compound; space group; functional; V/N [Å^3/atom]
Li2TiWO6; P4/m; PET-MAD-S 1.6 (machine-learned potential); 10.6
monoclinic Mg2GeSiN4; Pc; GGA-PBE; 11.4